{"compound": "Cu2O(100) with 5.6 bridging OH per nm² (a model of copper's native oxide) versus amorphous SiO2 with 4.1 OH per nm²", "system": "initial uptake of (1-ethyl-1,4-cyclohexadiene)(ethylbenzene)ruthenium with no inhibitor, precursor at 10 Pa", "method": "transition-state theory on rev-vdW-DF2//r²SCAN+rVV10 (no better than guessing on published processes)", "remark": "this method missed its lab check on sticking probabilities; first steps on ideal surfaces, not a film's selectivity; one patch of a glass that a learned potential made; the limits are for a further step that takes 1 s or no time; the reference surface relaxed to a lower form; the slab has a lower form; this approach missed its lab check on selectivity; uptake on SiO2 is rough; uptake on oxidised Cu may be too low", "log₁₀ of uptake rate on oxidized Cu over SiO2 (lower limit, 150 °C)": -19.3, "log₁₀ of uptake rate on oxidized Cu over SiO2 (lower limit, 250 °C)": -18.4, "log₁₀ of uptake rate on oxidized Cu over SiO2 (lower limit, 350 °C)": -17.6, "upper limit of log10 of the uptake rate on oxidized Cu over that on SiO2 at 150 °C": -7.7, "upper limit of log10 of the uptake rate on oxidized Cu over that on SiO2 at 250 °C": -3.6, "upper limit of log10 of the uptake rate on oxidized Cu over that on SiO2 at 350 °C": -2.5}